Computed values

Compound; Space group; System; Functional; Remark; Result; experiment
intermetallic Mo₇Ag; P4/mmm, #123; -; MACE-MPA-0 (machine-learned potential); -; "polycrystalline shear modulus in the Voigt-Reuss-Hill approximation 69.83 GPa; VRH Young's modulus 190.6 GPa; single-crystal elastic constant C11 316.7 GPa; single-crystal elastic constant C12 192.4 GPa; single-crystal elastic constant C13 186.7 GPa; single-crystal elastic constant C33 348.6 GPa"; -
InSnF5; Immm; +0.75% biaxial strain in the (001) plane; r²SCAN; -; "strain-induced change in total energy 0.710 meV atom⁻¹; mean in-plane stress σ∥ (positive = tensile) 0.724 GPa"; -
Zr2MoPt; Fm-3m; -; LAK; -; "electronic density of states near the Fermi level (within about 0.2 eV) 0.360 states/eV per atom; mean Fermi velocity ⟨vF⟩ 4.084 10⁵ m/s"; -
intermetallic ZrAg₂In; P4mm, #99; -; PET-OMAD-S (machine-learned potential); without LO-TO splitting; ω_max(Γ) 180 cm-1; -
Y4Au3Cd; P4/mmm; -; PET-MAD-S 1.6 (machine-learned potential); without LO-TO splitting; ω_max(Γ) 165 cm-1; -
intermetallic Pt₂CoAl₃; P4/mmm, #123; uniaxial strain ∥ [110]: +1.5%; r²SCAN; -; mean lateral strain ε_lat -0.509 %; -
intermetallic ZrPtGa₅; P4/mmm, #123; -; HSE03; -; electronic density of states near the Fermi level (within about 0.2 eV) 0.278 states/eV per atom; -
intermetallic Nb₄W; I4/m, #87; biaxially strained by +1.5% in the (001) plane, cell otherwise fixed; MACE-MPA-0 (machine-learned potential); -; "strain-induced change in total energy 10.48 meV atom⁻¹; mean in-plane stress σ∥ (positive = tensile) 6.056 GPa"; -
intermetallic TiPt₈; I4/mmm, #139; -; HSE06; without LO-TO splitting; ω_max(Γ) 212 cm-1; -
tungsten tin molybdenum sulfide WSnMo₂S₈; P-6m2, #187; -; rVV10; without LO-TO splitting; ω_max(Γ) 424 cm-1; -
magnesium arsenide MgAs₂; I4₁22, #98; -; r²SCAN; -; K0 43 GPa; -
intermetallic CoSn₂; I4/mcm, #140; uniaxial strain ∥ [100]: -1.2%; LDA (VWN); -; electronic density of states near the Fermi level (within about 0.2 eV) 0.506 states/eV per atom; -
L21 TiRu₂Ge; -; +3.6% [110]/[001] shear strain; r²SCAN; -; "electronic density of states near the Fermi level (within about 0.2 eV) 0.035 states/eV per atom; strain-induced change in total energy 6.964 meV atom⁻¹; τ 4.518 GPa"; -
cesium rubidium sulfide CsRbS; R-3m, #166; -; PBEsol; -; electron effective mass m* 0.34 m_0; -
strontium iron iridium selenide SrFeIrSe₆; P312, #149; -; OFR2; -; net spin moment 0.16 μB/atom; -
cubic Ca₂Sn; -; uniaxial strain ∥ [001]: +2%; r²SCAN; -; "ρ 3.026 g/cm3; mean nearest-neighbour distance 3.285 Å; shortest Ca–X distance (X in the first shell) 3.285 Å; maximum first-shell Ca–neighbour separation r_max 3.285 Å; mean lateral strain ε_lat -0.339 %"; unstrained Ca2Sn (Pnma): density = 3.47 g/cm³ (single crystal, 273 K)
RbO₂Cl; Cmcm, #63; +0.5% biaxial strain parallel to (001); LDA; -; calculated electronic band gap 1.90 eV; -
InB4NAs4; R3m; +1.2% biaxial strain in the (10-10) plane; MACE-MPA-0 (machine-learned potential); -; "strain-induced change in total energy 2.844 meV atom⁻¹; mean in-plane stress σ∥ (positive = tensile) 2.620 GPa"; -
Cd2Zn3SSe4; R3m; -; PBEsol; without LO-TO splitting; ω_max(Γ) 315 cm-1; -
silver zinc hafnium telluride Ag₂ZnHfTe₄; I-4, #82; -; HSE06; -; calculated electronic band gap 1.66 eV; -
AgSnBi; F-43m; -; r²SCAN; -; enthalpy of formation 0.13 eV per atom; -
InB₃Sb₂As₂; Amm2, #38; -3% biaxial strain parallel to (001); HSE06; -; calculated electronic band gap 0.00 eV; -
cobalt manganese nickel boride Co₂MnNiB₂; Fmm2, #42; +2.25% [001]/[100] shear strain; HSE06; -; net spin moment 1.16 μB/atom; -
Ge2Si3; R-3m; -; r²SCAN; without LO-TO splitting; ω_max(Γ) 498 cm-1; -
intermetallic ScAuAg; I4mm, #107; uniaxial ε_[110] = +2%, ε⊥ = 0; PBEsol; -; minimum optical phonon frequency ω_min at the Γ point (imaginary modes negative) 101.4 cm-1; -
zinc nickel oxide ZnNiO₂; Pmmm, #47; -; HSE06; -; electron effective mass m* 0.26 m_0; -
GaGeSb; P-3m1; -; r²SCAN; -; "unit-cell parameter a 4.236 Å; unit-cell edge length c 10.42 Å; ρ 5.415 g/cm3; mean nearest-neighbour distance 2.546 Å"; -
intermetallic Mo₃Cu; Immm, #71; same cell size and shape as Mo₃Ag; PBEsol; -; "electronic density of states near the Fermi level (within about 0.2 eV) 0.833 states/eV per atom; mean Fermi velocity ⟨vF⟩ 3.864 10⁵ m/s; ħω_p (directional average) 5.111 eV; bulk resistivity × MFP, directional mean 8.765 10⁻¹⁶ Ω m²"; -
NaLi₂Zr₃Rh₃Sn₃; Imm2, #44; under 12 GPa pressure; HSE06; -; "maximum first-shell Na–neighbour separation r_max 2.777 Å; relative volume variation -7.318 %"; -
Ga₅PSb₄; R3m, #160; -; LDA; -; electronic density of states near the Fermi level (within about 0.2 eV) 0.036 states/eV per atom; -
gallium aluminum antimonide Ga₂Al₃Sb₅; R3m, #160; under 4 GPa pressure; PBEsol; without LO-TO splitting; ω_max(Γ) 348 cm-1; -
CoAsO₄; C2/m, #12; -; HSE06+D3(BJ); -; calculated electronic band gap 4.29 eV; -